monoclinic Ga2O3, W on the Ga site, octahedral Ga site, charge +2, 1 unpaired electron; DFT-HSE06; W self-force constant along the softest principal axis: 30.3 eV/Å²; intermediate principal value of the onsite force-constant tensor Φ_ii of the tungsten atom: 36.1 eV/Å²; largest eigenvalue of the on-site force-constant matrix of W: 43.6 eV/Å²